With PBEsol, we obtain for zirconia (P4₂/nmc) (+1.2% biaxial strain in the (001) plane) a calculated VBM–CBM gap of 3.7 eV. Experimentally, unstrained ZrO2 (tetragonal, P42/nmc) has a band gap of 5.8 eV.
With HSEsol, we obtain for HfTiBr5Cl3 (P1) a calculated VBM–CBM gap of 2.8 eV.
Calculations on W₃VGeSi₇ (Cm) with optB88-vdW yield a calculated VBM–CBM gap of 0.0 eV.
Calculations on MnFePtNi (Pmmm) (+1.6% biaxial strain in the (010) plane) with PBEsol yield a calculated VBM–CBM gap of 0.0 eV.
Calculations on a two-dimensional crystal of GeBrI with PBE yield a calculated VBM–CBM gap of 2.3 eV.
Calculations on B₈N₇P (Fmm2) with rev-vdW-DF2 yield a calculated VBM–CBM gap of 2.1 eV.
With PBEsol, we obtain for PtAgCuAl (Pmmm) (+3.6% uniaxial strain along [001], other dimensions held) a calculated VBM–CBM gap of 0.0 eV.
Calculations on SrCaZr₂O₆ (Imm2) (on the lattice of SrCaRu2O6) with r2SCAN+rVV10 yield a calculated VBM–CBM gap of 4.5 eV.